1. Al-terminated NiAl(100) with subsurface interstitial Cl, 1.5 Cl nm⁻², minimum-energy site for 2.15 Å ≤ depth ≤ 4.3 Å: rev-vdW-DF2 (remark: a host atom moved far off its site; metastable, as a structure with a displaced host atom lies over 1 eV lower) vibrational frequency of Cl in the fixed host (lowest of three modes) 171 cm⁻¹, vibrational frequency of Cl in the fixed host (middle of three modes) 261 cm⁻¹, vibrational frequency of Cl in the fixed host (highest of three modes) 315 cm⁻¹
2. β-Si3N4(0001) surface with 6.0 NH2/nm² and 6.0 NH/nm², reaction N-H* + Cu(hfac)(vtms) → N-Cu(vtms)* + Hhfac (first ligand exchange; vtms = vinyltrimethylsilane), periodic cell with a 1.50 nm² cross section: RPBE//r²SCAN+rVV10 (remark: not checked against measurements) adsorption energy before reaction (negative if bound) 0.56 eV, reaction energy (from the separated reactants to the separated products) 1.60 eV, reaction energy (from the separated reactants to the separated products, at the best site found) 1.91 eV, reaction energy (from the separated reactants to the adsorbed products, before desorption) 2.01 eV, desorption energy of the gaseous product -0.42 eV